MACE-MPA-0 (machine-learned potential) run on Ta2HfAl9 (Fmmm) finished: Hill shear modulus = 105.1 GPa, VRH Young's modulus = 254.5 GPa, ν_VRH = 0.211, polycrystalline P-wave velocity = 6.456 km s⁻¹, v_t (polycrystal) = 3.908 km s⁻¹, θ_D from the mean sound velocity = 513.0 K
r2SCAN+D3(BJ)-ATM run on Sr2Ca2AsS2Cl (Imm2) (remark: doubtful: it includes the strain energy of another functional's geometry) finished: E_f = -2.25 eV/atom